According to r²SCANh, monoclinic Sr7Mg16CrP16 [C2/m, No. 12] has a cell volume per atom of 22.7 Å^3/atom.
At the DFT-r2SCAN level, orthorhombic Ca3Rh2Bi3 [Cmcm, No. 63] shows a ρ of 7.75 g cm⁻³, an energy above the convex hull of competing phases of 35 meV per atom, a cohesive energy E_c of 3.71 eV atom⁻¹ and an electronic density of states at the Fermi level N(E_F) of 0.47 per eV per atom.
According to r²SCAN+rVV10, quadruple perovskite YCu3Cr4O12 has a net magnetization of 0.00 μB/atom.
According to DFT-r2SCAN, hexagonal TmAgPb [P-62m, No. 189] (remark: 4f moments left out) has a net magnetization of 0.00 μB/atom.
According to DFT-r2SCAN, monoclinic calcium pyrovanadate [C2/m, No. 12] has a shear modulus of 32 GPa and a modulus of elasticity in tension of 84 GPa.
At the RPBE level, the trigonal Li2ZnGe3 (0001) surface [P3m1, No. 156] shows a DFT (RPBE) adsorption energy for H* of -0.09 eV, a DFT (RPBE) adsorption energy for N* of 0.66 eV and a hydrogen adsorption energy minus nitrogen adsorption energy calculated with the RPBE functional of -0.751 eV.
According to DFT-r2SCAN, the cubic Mn15Ni16Ag (311) surface [Fm-3m, No. 225] has a γ_surf of 2.25 J m-2.
According to DFT-r2SCAN, cubic Bi13O20 [I23, No. 197] has a calculated band-gap energy of 0.74 eV.
According to DFT-r2SCAN, cubic LiNiSb [F-43m, No. 216] has a mean energy for a set of vacant lattice sites of 1.19 eV.
According to DFT-r2SCAN, orthorhombic zinc tin nitride [Pna2_1, No. 33] (remark: no self-trapped carrier was found) has a self-trapping energy of the hole polaron of 0.00 eV.
At the the study of adsorption in HSE06+D4 (starting from r²SCAN+rVV10's structures) level, the tetragonal In2Se2S (110) surface [I4_1md, No. 109] shows an E_ads of CO (HSE06+D4) of -0.28 eV.
According to DFT-r2SCAN, hexagonal NaTaO2 [P6_3/mmc, No. 194] has a formation energy per atom of -2.44 eV atom⁻¹.
At the DFT-r2SCAN level, Fe3Ir13 [Amm2] shows a degree of elongation of the equilibrium particle shape of 1.003, a particle flatness (Wulff model) of 1, an average surface energy γ_avg of the Wulff particle of 2.46 J m-2 and a 5 nm particle formation energy of 0.220 eV atom⁻¹.
At the band alignment in G0W0 (on r²SCAN's bands) level, the zircon dysprosium vanadate (100) surface (remark: 4f levels left out) shows a G0W0 ionization potential of the most stable surface of 9.09 eV and a one-shot GW electron affinity at the most stable facet of 3.88 eV.
According to DFT-r2SCAN, the orthorhombic cesium thiocyanate (011) surface [Pnma, No. 62] has a γ_surf of 0.15 J m-2.
At the DFT-r2SCAN level, the cubic Co3CuN (111) surface [Pm-3m, No. 221] shows a γ_surf of 1.99 J m-2.